Mg3Zn5Pt4O16 (P2), (100)-oriented surface
functional: r²SCAN
surface formation energy: 2.04 J m⁻²

Mg11InSe8S4 (P1), (010)-oriented surface
functional: r²SCAN
surface formation energy: 0.50 J m⁻²

Fe3Al2Si3 (P-1), (011) surface, no spin
functional: r²SCAN
surface formation energy: 2.11 J m⁻²

Ni3CuGa6 (P3m1), (11-20)-oriented surface, without spin polarization
functional: r²SCAN
surface formation energy: 1.24 J m⁻²